MnRhZn (space group P4/mmm) was studied in r²SCAN, where its largest atom-resolved magnetic moment equals 3.93 μB, its volume magnetization μ_0M equals 0.00 T, its Fermi-level spin polarization magnitude equals 0.0 % and its energy by which FM order is favored over the best competing order equals -13 meV per magnetic atom.